DFT results

Task: estimate the transition-state theory on r2SCAN+rVV10 result for the reaction [C2H5O]* + MoCl5 → Cl* + [C2H5O]MoCl4 at a full inhibitor layer of ethanol (bound by EtOH + OH* → C2H5O* + H2O; 3.4 per nm²) on amorphous SiO2 with 4.1 OH per nm² (1.45 nm² cell, gas at 10 Pa) (remark: not checked against measurements; one patch of a glass that a learned potential made; the slab has a lower form; with estimated vibrations).
Answer: activation energy for reaction out of the adsorbed state from the Arrhenius equation at 400 °C 1.02 eV, log10 of the prefactor of the reaction from the adsorbed state in s⁻¹ at 400 °C 11.1, common logarithm of the forward reaction rate coefficient (per second, from the adsorbed state) at 400 °C 3.5, decadic logarithm of the reverse reaction rate constant, k in s⁻¹, at 400 °C 3.9 and log10 of the reactive sticking probability at 400 °C -9.4

Q: What does transition-state theory on rev-vdW-DF2//r2SCAN+rVV10 give for the reaction Ta(NMe2)5 → C10H29N5Ta* + H* (by C-H scission; Ta(NMe2)5 = pentakis(dimethylamido)tantalum) at a full inhibitor layer of bis(dimethylamino)dimethylsilane (bound by SiMe2(NMe2)2 → SiC6H17N2* + ½ H2; 1.9 per nm²), less one molecule per cell, on pristine Ru(0001) (1.57 nm² surface unit cell, gas-phase pressure of 10 Pa) (remark: not checked against measurements; with estimated vibrations)?
A: The activation energy for reaction out of the adsorbed state from the Arrhenius equation at 250 °C is 0.29 eV, the common logarithm of the forward reaction rate coefficient (per second, from the adsorbed state) at 250 °C is 6.8, the decadic logarithm of the reverse reaction rate constant, k in s⁻¹, at 250 °C is 7.9 and the log10 of the reactive sticking probability at 250 °C is -4.0.

Q: What does transition-state theory on optB88-vdW//r2SCAN+rVV10 give for the reaction Ru(tmm)(CO)3 → Ru(tmm)(CO)2* + CO (Ru(tmm)(CO)3 = tricarbonyl(trimethylenemethane)ruthenium) at a full inhibitor layer of 2,2,6,6-tetramethyl-3,5-heptanedione (enol) (bound by Hthd + NH2* → C11H19O2* + NH3; 1.7 per nm²), less one molecule per cell, on a-Si3N4 with 4.3 NH2/nm² and 4.3 NH/nm² (1.16 nm² surface unit cell, gas-phase pressure of 10 Pa) (remark: not checked against measurements; its edge-sharing tetrahedra may be unusually reactive; one patch of a glass that a learned potential made; the reference layer relaxed to a lower form; the slab has a lower form; with estimated vibrations)?
A: The activation energy for reaction out of the adsorbed state from the Arrhenius equation at 250 °C is 1.76 eV, the common logarithm of the forward reaction rate coefficient (per second, from the adsorbed state) at 250 °C is -3.5, the decadic logarithm of the reverse reaction rate constant, k in s⁻¹, at 250 °C is 7.6, the Arrhenius-form activation energy for release of the gaseous product from the surface at 250 °C is 0.25 eV, the log10 of the first-order rate constant for desorption of the gaseous product in s⁻¹ at 250 °C is 11.9 and the log10 of the reactive sticking probability at 250 °C is -12.9.

Task: estimate the transition-state theory on r2SCAN+rVV10 result for the reaction O-H* + SiMe2(NMe2)2 → O-SiMe2(NMe2)* + HNMe2 (SiMe2(NMe2)2 = bis(dimethylamino)dimethylsilane) on amorphous HfO2 with 6.7 OH per nm² (1.19 nm² cell, gas at 10 Pa) (remark: this method missed its lab check on sticking probabilities; one patch of a glass that a learned potential made).
Answer: activation energy for reaction out of the adsorbed state from the Arrhenius equation at 250 °C 0.63 eV, log10 of the prefactor of the reaction from the adsorbed state in s⁻¹ at 250 °C 11.0, common logarithm of the forward reaction rate coefficient (per second, from the adsorbed state) at 250 °C 4.9, decadic logarithm of the reverse reaction rate constant, k in s⁻¹, at 250 °C 2.7 and log10 of the reactive sticking probability at 250 °C -4.4